At the BEEF-vdW level, ordered NaZnGe₀.₅Sn₀.₅ in P-6m2 shows an average volume per atom of 22.6 Å³ per atom. According to r2SCAN, CoFe in Cmme (+3.38% shear strain between [010] and [100]) has a D(E) averaged from about 0.2 eV below to about 0.2 eV above E_F of 0.687 states/eV per atom, a mean magnitude of the group velocity on the Fermi surface of 4.020 10⁵ m/s, a spin polarization near the Fermi level of -62.49 % and a maximum site-projected spin moment of 2.685 Bohr magnetons. In the lab, unstrained CoFe (Pm-3m) shows an ordered moment of 2.9 μB (for Fe). According to HSE06+D3, In₄Ga₂Se₅S in P3m1 (under uniaxial strain of -2.4% in the [1-100] direction) (remark: doubtful: the cell may not be fully relaxed) has an electron effective mass m* of 0.16 m0. According to rev-vdW-DF2, W₂RuAg in Pmm2 (4 GPa) has a D(E) averaged from about 0.2 eV below to about 0.2 eV above E_F of 0.739 states/eV per atom and a mean magnitude of the group velocity on the Fermi surface of 3.948 10⁵ m/s. At the PBEsol level, YZrCo2 in P4/mmm shows an average volume per atom of 16.7 Å³ per atom. According to AM05, TaGe in Fm-3m has a calculated energy band gap of 0.00 eV. At the mBEEF level, MgSc₄Al₅ in P4/mmm shows a D(E) averaged from about 0.2 eV below to about 0.2 eV above E_F of 0.480 states/eV per atom. At the PBEsol level, CsKIn2F6 in R3 (+1.6% biaxial strain in the (10-10) plane) shows a strain energy per atom of 0.822 meV/atom and a mean in-plane stress (negative in compression) of 0.639 GPa.